DFT results

Task: estimate the vdW-DF-cx result for monoclinic TiHf₂NbO₈ [P2, no. 3] (remark: doubtful: the average over energy may be far from the value at the Fermi level itself, and can even change the other way).
Answer: DOS near EF (about ±0.4 eV) 0.332 states/eV per atom and spin polarization near the Fermi level 50.53 %

Q: What does LDA give for In [P6/mmm]?
A: The DOS near EF (about ±0.4 eV) is 0.529 states/eV per atom.

Q: What does r2SCAN+rVV10 give for trigonal ordered Hf₀.₂₅Zr₀.₂₅Ti₀.₅Mo₂ [P3m1, no. 156]?
A: The DOS near EF (about ±0.4 eV) is 0.676 states/eV per atom.

Task: estimate the GGA-PBE result for triclinic CoZnO₂ [P1, no. 1] (keeping the MnZnO₂ lattice) (remark: doubtful).
Answer: DOS near EF (about ±0.4 eV) 0.177 states/eV per atom and largest on-site spin moment 2.278 μB

Q: What does LDA+U give for orthorhombic CdFeO₂ [Pmmm, no. 47]?
A: The DOS near EF (about ±0.4 eV) is 0.054 states/eV per atom and the largest on-site spin moment is 3.598 μB.

Q: What does r²SCAN give for VNbO4 [Pc] (+0.8% biaxial strain in the (001) plane)?
A: The DOS near EF (about ±0.4 eV) is 0.236 states/eV per atom, the spin polarization near the Fermi level is 90.66 % and the largest on-site spin moment is 1.729 μB.

Q: What does GGA-PBEsol give for violarite (FeNi2S4) [Fd-3m]?
A: The DOS near EF (about ±0.4 eV) is 0.545 states/eV per atom.

Task: estimate the GGA-PBE result for tetragonal MgTi₁₁Si₈ [P4/m, no. 83] ((001)-plane biaxial strain: -1.6%).
Answer: DOS near EF (about ±0.4 eV) 0.750 states/eV per atom, energy difference ΔE with respect to the unstrained lattice 6.896 meV per atom and half-trace of the in-plane stress tensor (compression negative) -4.117 GPa

Task: estimate the LDA result for trigonal ordered SnS₀.₅Se₁.₅ [P3̄m1, no. 164] (remark: doubtful).
Answer: DOS near EF (about ±0.4 eV) 0.403 states/eV per atom

Q: What does PW91 give for MoP [P63/mmc] (started as NiAs type)?
A: The DOS near EF (about ±0.4 eV) is 0.411 states/eV per atom.

Task: estimate the GGA-PBEsol result for orthorhombic Co₃Pd [Imm2, no. 44] (magnetic moments reversed on every other (100) plane).
Answer: DOS near EF (about ±0.4 eV) 1.946 states/eV per atom, largest on-site spin moment 1.623 μB and energy relative to the ferromagnetically initialized state 259.1 meV per Co atom

Q: What does rev-vdW-DF2 give for trigonal Ge₂InSbTe₅ [P3̄m1, no. 164] ((0001)-plane biaxial strain: +1.6%)?
A: The DOS near EF (about ±0.4 eV) is 0.250 states/eV per atom, the energy difference ΔE with respect to the unstrained lattice is 3.380 meV per atom and the half-trace of the in-plane stress tensor (compression negative) is 1.132 GPa.

Task: estimate the r²SCAN result for hexagonal Ti₅Ga₄ [P6₃/mcm, no. 193] (+3% axial strain along [0001] at fixed cross-section).
Answer: DOS near EF (about ±0.4 eV) 1.017 states/eV per atom, energy difference ΔE with respect to the unstrained lattice 8.279 meV per atom and uniaxial stress (+ tensile, − compressive) 5.825 GPa

Q: What does GGA-PBE give for Li2VSe2 [P-4m2] (P-4m2 order with 33% unlike pairs)?
A: The DOS near EF (about ±0.4 eV) is 0.421 states/eV per atom, the spin polarization near the Fermi level is 94.37 % and the largest on-site spin moment is 2.398 μB.

Task: estimate the LAK result for monoclinic ordered Ta₀.₂₅Nb₀.₇₅O₂ [C2/m, no. 12] (under 5 GPa pressure).
Answer: DOS near EF (about ±0.4 eV) 0.400 states/eV per atom

Task: estimate the r2SCAN+D3(BJ) result for orthorhombic Sn [Imma, no. 74].
Answer: DOS near EF (about ±0.4 eV) 0.435 states/eV per atom